Computed values

rVV10 run on Ti5RhPd4 (P4/mmm) (remark: doubtful: it includes the strain energy of another functional's geometry) finished: formation energy = -0.53 eV per atom
HISS run on Ga2In3As4Sb (R3m, no. 160), (11-20)-oriented surface, thickness t = 4.2 Å finished: electron affinity = 3.53 eV
r2SCAN meta-GGA run on RhPt8 (I4/mmm) finished: lattice constant a = 8.332 Å, lattice constant c = 3.920 Å, density = 20.30 g/cm³, mean distance to the nearest neighbour = 2.758 Å, mean distance from Pt to its 12 nearest neighbours = 2.777 Å
r2SCAN meta-GGA run on Ag5Pt7 (P2/m, no. 10), Zn at the Ag position (Zn_{Ag}) (next to 5 Ag and 7 Pt), substitution level 1/10 finished: density of states within about 0.4 eV of the Fermi level = 0.761 states/eV per atom
r2SCAN meta-GGA run on Cd4MgSe2Te3 (Cm, no. 8), neutral missing Se atom (V_{Se}) (site 2 of 2), simulation box of 30 atoms finished: mean outward shift of the defect site's first shell of neighbours = -0.238 Å, largest shift of a host atom = 0.784 Å
DFT (PBEsol) run on Pd9Mn2Zr (P4/mmm, no. 123) finished: lattice constant a = 3.904 Å, lattice constant c = 11.63 Å
HSE06 hybrid DFT run on Sn2TeSe6, neutral Sn-on-Se antisite (Sn_{Se}) (next to 1 Sn and 2 Te) in a sheet, simulation box of 27 atoms finished: height between the outermost atoms = 3.744 Å, mean outward shift of the defect site's first shell of neighbours = 0.003 Å, largest shift of a host atom = 0.858 Å
HSE03 run on Zr8NO2 (P-3m1, no. 164), (10-10)-oriented surface, thickness t = 5.8 Å (remark: doubtful: it includes the strain energy of another functional's geometry) finished: surface energy = 1.57 J/m²
DFT (PBEsol) run on Rh6MnCr (P4/mmm, no. 123), Mg at the Mn position (Mg_{Mn}), substitution level 1/4 finished: lattice constant a = 5.306 Å, lattice constant c = 3.742 Å, mean distance from the doped site to its 12 nearest neighbours = 2.704 Å, change in volume per atom = 0.644 %
r2SCAN meta-GGA run on NiIr3 (P4/mmm, no. 123), neutral missing Ni atom (V_{Ni}), simulation box of 32 atoms finished: density of states within about 0.4 eV of the Fermi level = 1.029 states/eV per atom
PET-OMat-S+D3(BJ) (machine-learned potential) run on Hg5SeTe4 (I-4, no. 82) finished: elastic constant C44 = 20.11 GPa, highest zone-centre vibration of the computed cell = 156.7 cm⁻¹, Poisson's ratio (Hill average) = 0.349, longitudinal speed of sound in a polycrystal = 2.716 km/s, transverse speed of sound in a polycrystal = 1.309 km/s, elastic Debye temperature = 135.2 K
rMS-RPBEl run on Mo5Ag2 (I4/mmm) (remark: doubtful: it includes the strain energy of another functional's geometry) finished: formation energy = 0.28 eV per atom
MACE-MPA-0 (machine-learned potential) run on AcHO2 (P21/m, no. 11), (100)-oriented surface, thickness t = 13.0 Å finished: surface energy = 0.45 J/m²
HSE06@PBE run on wurtzite AlP (P63mc) finished: calculated smallest direct gap = 3.228 eV; vs measured: AlP (F-43m): smallest direct gap = 3.62 eV
r2SCAN+D3(BJ) run on AlInCl6 (C2, no. 5), two-dimensional crystal, 3L finished: ionization energy = 8.27 eV
r2SCAN meta-GGA run on GeSi6C (Amm2, no. 38) finished: lattice constant a = 3.669 Å, lattice constant b = 7.402 Å, lattice constant c = 10.43 Å
HSE06 hybrid DFT run on AlAg4 (I4/m, no. 87), (100)-oriented surface, thickness t = 9.5 Å finished: calculated band gap = 0.00 eV
r2SCAN+SOC run on ZrSc2N3 (P-3m1, no. 164), Ti at the Zr position (Ti_{Zr}), substitution level 1/4 finished: density of states within about 0.4 eV of the Fermi level = 0.193 states/eV per atom
DFT-LDA run on Cu6ScO8 (Fm-3m, no. 225), neutral missing Cu atom (V_{Cu}), 30-site supercell, all Δμ = 0 relative to the elemental phases (remark: doubtful: it includes the strain energy of another functional's geometry) finished: formation energy = 2.29 eV
r2SCAN meta-GGA run on Ni2Rh7 (P-31m, no. 162), Co at the Ni position (Co_{Ni}), substitution level 1/6 finished: lattice constant a = 4.603 Å, lattice constant c = 6.486 Å, mean distance from the doped site to its 12 nearest neighbours = 2.630 Å, change in volume per atom = 0.099 %
r2SCAN+SOC run on PbTi8O9 (R3m, no. 160), far configuration finished: density of states within about 0.4 eV of the Fermi level = 0.323 states/eV per atom
r2SCAN meta-GGA run on AgTl3Rb2O2S (Pmm2, no. 25) finished: mean distance from Tl to its 2 nearest neighbours = 2.653 Å
r2SCAN+rVV10 run on CrZnPO5 (P-1, no. 2), neutral missing O atom (V_{O}) (site 1 of 3), simulation box of 32 atoms finished: calculated widest gap near the Fermi level = 2.136 eV, calculated gap between filled and empty levels = 2.136 eV
DFT (PBEsol) run on MoCuO4-III, Re at the Cu position (Re_{Cu}), substitution level 1/4 (remark: not the ground state; doubtful: the moment doesn't fit the electron count, so bands are partly filled on this k-mesh) finished: density of states within about 0.4 eV of the Fermi level = 0.403 states/eV per atom, spin polarisation near the Fermi level = 6.36 %, net spin moment of the cell = 1.326 μB, largest spin moment on one atom = 0.550 μB